DFT results

## C14H10N4Se4 [P-1]
HSE06+D3(BJ) results
calculated band gap: 0.0 eV